Computed values

[r2SCAN+rVV10] bare Mo(110), reaction C4H7O* + H2 → C4H8O + H* at a full inhibitor layer of butanoic acid (bound by nPrCOOH → C4H7O* + O* + ½ H2; 3.9 per nm²), 1.54 nm² cell (remark: this method missed its lab check on layers' densities and losses; the top comes before the co-reactant splits): activation barrier relative to the adsorbed state = 0.28 eV, E_TS relative to the separated reactants = 0.22 eV
[transition-state theory on HSE06-D3(BJ)//r2SCAN+rVV10] amorphous HfO2 with 6.7 OH per nm², reaction MoOCl4 → MoOCl4* (in which the surface's O-H bond parts), 1.19 nm² cell, gas at 10 Pa (remark: r2SCAN+rVV10 missed its lab check on sticking probabilities; a structure isn't fully relaxed; includes a rearrangement of the surface; its electronic state is in doubt; one patch of a glass that a learned potential made; other bonds change too; with estimated vibrations): log10 k_fwd (k_fwd in s⁻¹, adsorbed reactant) at 250 °C = -7.1
[optB88-vdW//r2SCAN+rVV10] pristine Cu(111), reaction C2F3O2* + H2O → CF3COOH + OH* at a full inhibitor layer of CF3COOH (bound by CF3COOH → C2O2F3* + ½ H2; 6.1 per nm²), surface cell area 1.48 nm² (remark: r2SCAN+rVV10 missed its lab check on layers' densities and losses; includes a rearrangement of the surface): activation barrier relative to the adsorbed state = 0.71 eV
[r2SCAN+rVV10] amorphous SiO2 with 4.1 OH per nm², carrying the product of O-H* + Ru(acac)2(CO)2 → O-Ru(acac)(CO)2* + Hacac, reaction Ru(acac)(CO)2* + H2 → RuH(CO)2* + Hacac, surface cell area 1.45 nm² (remark: one patch of a glass that a learned potential made; the precursor's own reaction is doubtful; the slab has a lower form): ΔE_ZPE of the transition state with respect to the isolated reactants = 0.11 eV
[transition-state theory on rev-vdW-DF2//r2SCAN+rVV10] pristine Ru(0001), reaction HfCl4 → HfCl3* + Cl* at a full inhibitor layer of 1-hexene (bound by BuCHCH2 → C6H11* + ½ H2; 4.4 per nm²), less one molecule per cell,, in-plane cell area 1.57 nm², pressure of the gas 10 Pa (remark: not checked against measurements; from a constrained structure, not a true saddle; the inhibitors move aside, over an unknown barrier; the product can fall back, so it assumes a further step that takes 1 s; the top may be a constrained point on the way into the layer; with estimated vibrations): lg(r_net / s⁻¹) per site, competing pathways excluded, T = 150 °C = -3.1, lg(r_net / s⁻¹) per site, competing pathways excluded, T = 250 °C = -5.0, lg(r_net / s⁻¹) per site, competing pathways excluded, T = 350 °C = -6.3
[r2SCAN+rVV10] pristine W(110), tetrakis(dimethylamido)hafnium adsorbed on a full inhibitor layer of aniline (bound by aniline → C6H6N* + ½ H2; 2.7 per nm²), surface cell area 1.48 nm²: interatomic distance of the closest molecule–inhibitor hydrogen–hydrogen pair = 2.10 Å, height of the precursor's Hf relative to the undisturbed layer's topmost non-H atom = 1.7 Å, net Bader charge of the adsorbed molecule = -0.01 e
[transition-state theory on rev-vdW-DF2//r2SCAN+rVV10] pristine Rh(111), reaction [C6H6N]* + HfCl4 → Cl* + [C6H6N]HfCl3 at a full inhibitor layer of aniline (bound by aniline → C6H6N* + ½ H2; 3.0 per nm²), in-plane cell area 0.99 nm², pressure of the gas 10 Pa (remark: not checked against measurements; from a constrained structure, not a true saddle; its electronic state is in doubt; r2SCAN+rVV10's magnetism here may be an artefact; with estimated vibrations): k_B T² d ln k/dT for the reaction from the adsorbed state at 250 °C = 0.42 eV, log10 k_fwd (k_fwd in s⁻¹, adsorbed reactant) at 250 °C = 9.0, log10 of the back-reaction rate constant in s⁻¹ at 250 °C = 5.8, log10 of the reaction probability per surface collision at 250 °C = -0.4
[transition-state theory on rev-vdW-DF2//r2SCAN+rVV10] bare TiN(100) slab, bis(ethylcyclopentadienyl)ruthenium adsorbed on a full inhibitor layer of CF3C2H4SH (bound by CF3C2H4SH → C3H4SF3* + ½ H2; 5.6 per nm²), surface cell area 1.78 nm² (remark: not checked against measurements; with estimated vibrations): common logarithm of k_des in s⁻¹ for the molecularly adsorbed species leaving intact at 150 °C = 12.0
[transition-state theory on r2SCAN+rVV10] a-Al2O3 slab with 7.2 surface OH per nm², reaction [C6H5N]H* + InMe3 → [C6H5N]InMe2* + CH4 (InMe3 = trimethylindium) at a full inhibitor layer of aniline (bound by aniline + OH* → C6H6N* + H2O; 4.5 per nm²), less one molecule per cell,, in-plane cell area 1.11 nm², pressure of the gas 10 Pa (remark: not checked against measurements; one patch of a glass that a learned potential made; the slab has a lower form; with estimated vibrations): k_B T² d ln k/dT for the reaction from the adsorbed state at 250 °C = 1.50 eV, log10(A / s⁻¹) for the reaction from the adsorbed state at 250 °C = 14.7, log10 k_fwd (k_fwd in s⁻¹, adsorbed reactant) at 250 °C = 0.2, log10 of the back-reaction rate constant in s⁻¹ at 250 °C = -0.1, log10 of the reaction probability per surface collision at 250 °C = -9.1